formula & space group & case & functional & remark & average electron effective mass [m_e] & observed \\
\hline
cubic SnC2N4 & Pn-3m & - & r²SCAN+rVV10 & - & 1.12 & - \\
R-Nb2O5 & C2/m & (100) plane strained biaxially by -0.75% & PBEsol & - & 0.56 & unstrained Nb2O5 (phase not stated): electron mass 3 m_e (density-of-states) \\
Ca3Sc2O6 & I4/mmm & - & HSE06 & - & 1.43 & - \\
orthorhombic Cu4Cd2SiGeS8 & Amm2 & - & LDA & - & 0.15 & - \\
monoclinic strontium hafnium platinum oxide (Sr2HfPtO6) & C2/m & - & PBEsol & doubtful & 0.48 & - \\
CN & Pnnm & - & PBEsol & doubtful: the k-points may have missed a band edge, or a crossing of bands & 0.97 & - \\
SnS2 & Fd-3m & - & PBEsol & - & 0.40 & - \\
C3H8ClNO4 & P21/c & at 4 GPa & SCAN+rVV10 & - & 1.37 & - \\
monoclinic aluminum sulfide (Al2S3) & Cm & same cell size and shape as Ga2S3 & PBEsol & - & 0.48 & - \\
monoclinic AlBNP & C2/m & at a pressure of 5 GPa & HSE06 & - & 0.52 & - \\
tetragonal lithium cadmium gallium sulfide (LiCd2GaS4) & I-4 & (001) plane strained biaxially by +3% & r2SCAN & - & 0.23 & - \\
hexagonal ScPO4 & P6222 & - & PBEsol & doubtful & 3.03 & - \\
AlBN2 & Pmm2 & at 4 GPa & LDA & - & 0.64 & - \\
monoclinic C6Cl2N2S4 & P21/c & biaxially strained by +2.4% in the (001) plane, cell otherwise fixed & rVV10 & - & 1.59 & - \\
orthorhombic lead zinc oxide (PbZn2O3) & Immm & - & LDA & - & 0.96 & - \\
Pb2ZnO2Cl2 & C2/m & on the lattice of Sn2ZnO2Cl2 & r²SCAN+rVV10 & - & 0.43 & - \\